DFT results

SevenNet-0 (machine-learned potential) predicts that CuInSb (F-43m, #216) has a lowest zone-centre optic mode frequency (negative when imaginary) of 64.73 cm^-1.
SevenNet-0 (machine-learned potential) gives BaFScSn (P4/nmm, #129) (remark: doubtful: it relaxed to a cell whose proportions differ from the given one's by over 8%) a lowest zone-centre optic mode frequency (negative when imaginary) of 57.93 cm^-1.
DFT-PBEsol predicts that IrKSe2 (P-3m1, #164) has a lowest zone-centre optic mode frequency (negative when imaginary) of 95.32 cm^-1.
r²SCAN+rVV10 predicts that CO2 (P42/mnm, #136) (at a pressure of 4 GPa) has a lowest zone-centre optic mode frequency (negative when imaginary) of 149.6 cm^-1.
PET-OMat-S (machine-learned potential) predicts that NiRuSc2 (Fm-3m, #225) has a lowest zone-centre optic mode frequency (negative when imaginary) of 153.7 cm^-1.
DFT-PBEsol gives Ge2In4La2Rh (I4/mmm, #139) a lowest zone-centre optic mode frequency (negative when imaginary) of 55.87 cm^-1.
DFT-HSE06 gives CoIr7 (Fm-3m, #225) a lowest zone-centre optic mode frequency (negative when imaginary) of 108.0 cm^-1.
DFT-PBEsol gives Ba2PbTiO6 (Fm-3m) (+2% biaxial strain in the (001) plane) a lowest zone-centre optic mode frequency (negative when imaginary) of -57.33 cm^-1, an average high-frequency dielectric constant of 6.255 and a directionally averaged long-wavelength refractive index of 2.501.
PET-MAD-S 1.6 (machine-learned potential) gives C2SnTa4Te (P-6m2, #187) a lowest zone-centre optic mode frequency (negative when imaginary) of 51.18 cm^-1.
PET-OMat-S (machine-learned potential) predicts that NiPrRhSbSn (P4/nmm, #129) has a lowest zone-centre optic mode frequency (negative when imaginary) of 60.84 cm^-1.
MACE-MPA-0 (machine-learned potential) gives Hf4LiRu5 (P4/mmm, #123) a lowest zone-centre optic mode frequency (negative when imaginary) of 41.25 cm^-1.
rVV10 predicts that S6Se4Sn4Ta (P3m1, #156) has a lowest zone-centre optic mode frequency (negative when imaginary) of 14.20 cm^-1.
HISS gives Br4Cs2Mn (I4/mmm, #139) (remark: not the ground state) a lowest zone-centre optic mode frequency (negative when imaginary) of 39.80 cm^-1.
DFT-PBEsol predicts that HNaTe (P21/m, #11) has a lowest zone-centre optic mode frequency (negative when imaginary) of -135.6 cm^-1, an average high-frequency dielectric constant of 4.923 and a directionally averaged long-wavelength refractive index of 2.219.
PET-OMat-S (machine-learned potential) predicts that FeNb8 (I4/mmm, #139) has a lowest zone-centre optic mode frequency (negative when imaginary) of 99.71 cm^-1.
DFT-PBEsol predicts that Cs3Te4V (I-43m, #217) has a lowest zone-centre optic mode frequency (negative when imaginary) of 29.10 cm^-1 and an optical birefringence (extraordinary minus ordinary) of 0.000.